Computed values

With r²SCAN+rVV10, we obtain for a (0 3 1)-oriented HgCd2F6 surface (space group Immm, #71) a surface energy of 0.6 J/m².
Calculations on a (0 1 0)-oriented GdNiO3 surface (space group Pnma, #62) with DFT (r2SCAN) yield a surface energy of 1.5 J/m².